Task: estimate the PBEsol+SOC result for Hf4C2GeZn [No. 187].
Answer: formation energy per atom -0.7 eV per atom

Q: What does PBEsol+SOC give for CaMnTeSO8 [No. 156]?
A: The magnetization M is 0.4 μB/atom.

Q: What does r2SCAN meta-GGA give for Cd2ZnS2Te [No. 156] (uniaxial [1-100] strain of -0.75%)?
A: The average Poisson strain is 0.244 %.

Task: estimate the rev-vdW-DF2 result for W2Mo2SeTe7 [No. 8] (remark: doubtful).
Answer: electron band mass 0.52 mₑ

Q: What does TPSS give for ScGaN2 [R-3m]?
A: The formation energy per atom is -1.0 eV per atom.

Q: What does r2SCAN meta-GGA give for Pt3SiGe4 [No. 6]?
A: The bulk modulus K is 125 GPa.

Task: estimate the rMS-RPBEl result for Au3Mg4 [No. 139] (+1.2% equibiaxial strain in (110)).
Answer: average DOS within approximately ±0.2 eV of the Fermi level 0.311 states/eV per atom

Task: estimate the BEEF-vdW result for Ti4HfSiN2 [No. 187].
Answer: average DOS within approximately ±0.2 eV of the Fermi level 0.679 states/eV per atom